First-principles data

A native O interstitial in WBa2O3F4 (Cc) (growth conditions giving the lowest defect formation energy) was studied in r2SCAN with HSE06 band edges, where its E_form at the VBM (q = +2) equals -0.56 eV and its E_form at the VBM (q = +1) equals 0.65 eV.

Within r2SCAN+rVV10, bilayer Zn3In2S6 is found to have a normal stiffness of 41.9 GPa/nm, a shear stiffness per unit area of 11.5 GPa/nm and a vertical distance between the layers' facing surface atoms of 3.011 angstrom.

A native Ca interstitial in Ti3Ca2O8 (C2/m) (growth conditions giving the lowest defect formation energy) was studied in r2SCAN with HSE06 band edges (remark: further charges may be stable), where its E_form at the VBM (q = +1) equals -1.38 eV.

Within r2SCAN meta-GGA, Cu2IrBa (R3m) is found to have a V_zz at the Ir nucleus of 25.5 ×10²¹ V/m² and an EFG asymmetry parameter η at the Ir site of 0.00.

Within HSE06 with spin–orbit coupling, electrons as charge carriers in AlBa3Sb3 (Cmce) is found to have a (PF/τ)_max (300 K) of 4.2 ×10¹⁰ W/(m K² s), a (PF/τ)_max (600 K) of 12 ×10¹⁰ W/(m K² s) and a (PF/τ)_max (900 K) of 20 ×10¹⁰ W/(m K² s).

Within r2SCAN+U, AlNiLi2O4 (P2/m) is found to have a splitting between the top valence band and the next same-spin band of 0.03 eV.

iron mercury thiocyanate (HgFe(SCN)4) (I-4) was studied in r2SCAN meta-GGA, where its V_zz at the Hg nucleus equals 10.2 ×10²¹ V/m², its EFG asymmetry parameter η at the Hg site equals 0.59, its absolute value of eQV_zz/h at the mercury nucleus equals 95.6 MHz, its highest NQR transition frequency for Hg equals 50.5 MHz and its EFG asymmetry parameter η at the Fe site equals 0.07.

Within r2SCAN meta-GGA, Au2PdIrBa6 (R3) is found to have a V_zz at the Ir nucleus of -0.80 ×10²¹ V/m², an EFG asymmetry parameter η at the Ir site of 0.00, an absolute value of eQV_zz/h at the iridium nucleus of 15.8 MHz and a highest NQR transition frequency for Ir of 7.90 MHz.

Within r2SCAN meta-GGA, IrRu5V2 (Amm2) is found to have a paramagnetic Curie–Weiss temperature of 227 K.

InMnCsCl6 (P312) was studied in r2SCAN with spin–orbit coupling, where its orbital moment of Mn for c-axis magnetisation equals 0.005 μ_B and its m_orb(Mn) for M ∥ [1 −1 0] equals 0.004 μ_B.

TaSn2 on In2AsP(001) was studied in r2SCAN with HSE06 band edges (remark: this method failed its lab check), where its Φ_Bn equals 0.05 eV.

Within r2SCAN with spin–orbit coupling, P2S7 (P-1) is found to have an intrinsic S at 900 K of -274 μV/K.

CdRb2P2O7 (P2_1/c) was studied in r2SCAN meta-GGA, where its Rb root mean square displacement (1D RMSD) at 298 K equals 0.145 angstrom, its Cd root mean square displacement (1D RMSD) at 298 K equals 0.111 angstrom, its P root mean square displacement (1D RMSD) at 298 K equals 0.105 angstrom and its O root mean square displacement (1D RMSD) at 298 K equals 0.139 angstrom.

S on O's site in C12H10Dy2O16 (P-1) (site 2i at 0.19 0.44 0.43) was studied in r2SCAN+rVV10 with HSE06 band edges (remark: 4f levels left out), where its (2+/+) level relative to the valence band maximum equals 0.21 eV and its (0/-) level's depth below the conduction band minimum equals 0.54 eV.

The 193Ir Mössbauer parameters of AuIr2La6Te3 (C2/m) was studied in r2SCAN+rVV10, where its QS(Ir) equals -1.07 mm/s, its V_zz at the Ir nucleus equals -6.70 ×10²¹ V/m² and its EFG asymmetry parameter η at the Ir site equals 0.45.

Within r2SCAN with spin–orbit coupling, Al8FeY2 (P4/mmm) is found to have an orbital moment of Fe for c-axis magnetisation of 0.038 μ_B and an orbital moment of Fe for a-axis magnetisation of 0.054 μ_B.

Hf2FeAl3 (R-3m) was studied in r2SCAN with spin–orbit coupling, where its orbital moment of Hf for c-axis magnetisation equals -0.029 μ_B and its orbital moment of Hf for a-axis magnetisation equals -0.034 μ_B.

Within r2SCAN+U, the random-alloy phase of Zn(VxAl1−x)2O4 (x = 0.875) (I4_1/a) is found to have a spin magnetisation per atom of 0.00 μB per atom.

Within r2SCAN with spin–orbit coupling, Sc2MnFe2 (Pmmn) is found to have a MAE per unit volume of 0.12 MJ/m³ and a magnetic anisotropy energy (MAE) of 0.021 meV per magnetic atom.

Within r2SCAN meta-GGA, BaAgRu2O8 (C2/m) is found to have a spin wave stiffness D of 138 meV Å² and a micromagnetic exchange constant of 0.82 pJ/m.

Cr3MnP6Te2O24 (P1) was studied in r2SCAN+U, where its net magnetic moment μ equals 0.2 μB per atom.

Within r2SCAN meta-GGA, CoZr3P2 (P2_1/m) is found to have a Zr 4d contribution to N(E_F) in states per eV per Zr atom of 0.54, a Co 3d contribution to N(E_F) in states per eV per Co atom of 0.74 and a P 3p contribution to N(E_F) in states per eV per P atom of 0.071.

Within r2SCAN with spin–orbit coupling, FeIr3 (Cmmm) is found to have a magnetic anisotropy energy (MAE) of 1.1 meV per magnetic atom.

Ga2Ir2NiCoTi2 (P-4m2) was studied in r2SCAN with spin–orbit coupling, where its MAE per unit volume equals -0.44 MJ/m³ and its magnetic anisotropy energy (MAE) equals -0.30 meV per magnetic atom.

Ti2CrS4 (C2/m) was studied in r2SCAN with spin–orbit coupling, where its Cr orbital moment for magnetization along the b axis equals -0.012 μ_B and its Cr orbital magnetic moment (spin quantization axis along [−0.12 0 1]) equals -0.013 μ_B.

Within r2SCAN+rVV10, Au2ZnCl8 (C2/c) is found to have an absolute value of eQV_zz/h at the gold nucleus of 53.6 MHz and a highest NQR transition frequency for Au of 29.4 MHz.

A native B interstitial in Tl3BSe3 (P2_1/m) was studied in r2SCAN+rVV10 with HSE06 band edges (remark: further charges may be stable), where its (3+/+) level relative to the valence band maximum equals 0.16 eV, its (3+/+) level's depth below the conduction band minimum equals 1.07 eV, its (+/0) level relative to the valence band maximum equals 0.53 eV, its (+/0) level's depth below the conduction band minimum equals 0.70 eV, its (0/-) level relative to the valence band maximum equals 0.84 eV and its (0/-) level's depth below the conduction band minimum equals 0.39 eV.

FeCo2Ge (P4/mmm) was studied in r2SCAN with spin–orbit coupling, where its orbital moment of Fe for c-axis magnetisation equals 0.052 μ_B and its orbital moment of Fe for a-axis magnetisation equals 0.047 μ_B.

Within r2SCAN meta-GGA, PdIrZr2 (P2_1/m) is found to have a V_zz at the Ir nucleus of 23.7 ×10²¹ V/m², an EFG asymmetry parameter η at the Ir site of 0.28, an absolute value of eQV_zz/h at the iridium nucleus of 467 MHz and a highest NQR transition frequency for Ir of 236 MHz.

barium hexafluoroiridate(IV) (BaIrF6) (R-3m) was studied in r2SCAN meta-GGA, where its absolute value of eQV_zz/h at the iridium nucleus equals 820 MHz and its highest NQR transition frequency for Ir equals 411 MHz.

the P-4m2 Si3Ge(112) [diamond structure (110)]/Pbca ZnAs(010) interface was studied in r2SCAN+rVV10 with HSE06 band edges, where its valence band offset of Si3Ge with respect to ZnAs equals 0.14 eV and its conduction band offset of Si3Ge with respect to ZnAs equals 0.06 eV.

Al6CrZr (P4/mmm) was studied in r2SCAN with spin–orbit coupling, where its MAE per unit volume equals -0.025 MJ/m³ and its magnetic anisotropy energy (MAE) equals -0.020 meV per magnetic atom.